| Formula | Space group | Functional | Result |
|---|---|---|---|
| La6OsO12 | R-3 | r2SCAN | mean atoms-in-molecules (AIM) basin volume for La 19.0 Å3; mean atoms-in-molecules (AIM) basin volume for Os 10.6 Å3; mean atoms-in-molecules (AIM) basin volume for O 15.0 Å3 |
| SrCaMgSi2O7 | P21 | r2SCAN | elastic modulus c44 60.4 GPa; elastic modulus c55 40.8 GPa; elastic modulus c66 33.0 GPa; elastic modulus c15 4.2 GPa; elastic modulus c25 2.0 GPa; elastic modulus c35 -0.3 GPa |
| RbLiHgS2 | I-4m2 | r²SCAN+rVV10 | effective mass of electrons in the (001) plane 0.25 m_e; electron effective mass along the c axis 0.23 m_e |
| Zr2VPdN | P4/mmm | r2SCAN | worst-axis ρ0λ 44.4 ×10⁻¹⁶ Ω m² |
| Ti3V3N | Fd-3m | r2SCAN | Ti 3d contribution to N(EF) in states per eV per Ti atom 0.92; V 3d contribution to N(EF) in states per eV per V atom 1.22; N 2p contribution to N(EF) in states per eV per N atom 0.076 |
| V5Co8 | R-3m | r2SCAN | electronic density of states at the Fermi level N(EF) 0.75 per eV per atom |
| YPdPtAl | P63mc | r2SCAN | intraband plasma frequency 4.75 eV; RMS Fermi velocity 5.48 ×10⁵ m/s; ρ·λ 13.3 ×10⁻¹⁶ Ω m²; ωp,min 4.12 eV; maximum plasma energy ħω_p 5.03 eV; resistivity × MFP along the best axis 12.3 ×10⁻¹⁶ Ω m² |
| V3W | Immm | r2SCAN | mean imaginary dielectric constant ε₂ due to interband transitions at wavelengths of 800 to 2500 nm 28 |